Computed values

LDA gives a neutral nickel monovacancy (VNi) (site 1 of 2) in CoNi3Si8 (C2/m, monoclinic) (36-atom host supercell, chemical potentials taken from the elemental phases) (remark: doubtful: it includes the strain energy of another functional's geometry) an E_form of 2.9 eV. r2SCAN predicts that HgSeTeZn(11-20) surface (R3m, rhombohedral) (t_film = 8.6 Å) has a surface energy γ of 0.1 J m⁻². PBEsol predicts that arsenic at the tellurium position (AsTe) in a sheet of PtSe3TeTi (1 out of 6) has a cell parameter a of 3.558 Å, a lattice constant b of 6.049 Å, a distance between the outermost atomic planes of 3.503 Å, an average nearest-neighbor distance at the 3-coordinate dopant site of 2.630 Å and a ΔA_atom/A_atom of -1.226 %. PBE gives Nb(1 1 0) surface (t_film = 9.3 Å) a work function φ of 4.5 eV. Measurements on it find a work function of 4.33 eV ((110) face, photoelectric).